Simulation summary

F_O in amorphous In-Ga-Zn-O (In:Ga:Zn = 4:1:1) was studied in r²SCAN (remark: a learned potential made the glass; not checked against measurements; the sites that gave a value needn't be typical), where its std. dev. of ΔE_r among sites (O vacancy filling, reactant ½F2, charge state 0 to +1, Fermi level at the CB minimum) equals 0.17 eV and its std. dev. of ΔE_r among sites (O vacancy filling, reactant ½F2, charge state +2 to +1, Fermi level at the CB minimum) equals 0.31 eV.